compound, space group, case, method, remark, isotropic hyperfine parameter a for zirconium-91 [MHz]
HfZrO4 (HZO), "Pc, No. 7", "tungsten atom occupying a hafnium lattice site complexed with a lanthanum atom occupying a zirconium lattice site (WHf–LaZr), polar orthorhombic phase, Hf and Zr in alternate (001) planes, charge -2, spin 3/2, about C1 symmetry, nucleus: Zr with 7 O at 2.05 to 2.22 Å, 3.48 Å from the atom with the most spin", PBEsol on HSE06 geometries, hardly checked against measurements for such a metal; the isotropic part is numerically unsure by about 3 MHz; the isotropic part lacks core polarization, -6.05
m-zirconium oxide, -, "magnesium atom occupying a zirconium lattice site complexed with a fluorine atom occupying an oxygen lattice site (MgZr–FO), charge 0, spin 1/2, on the O site with 3 Zr at a mean 2.09 Å, about C1 symmetry, nucleus: Zr with 7 O at 2.03 to 2.26 Å, 2.2 Å from the atom with the most spin", r2SCAN on HSE06 geometries, this charge is never the stable one; the isotropic part is numerically unsure by about 3 MHz; the isotropic part lacks core polarization; in a test radical the isotropic part was over 25% off the all-electron value, 10.8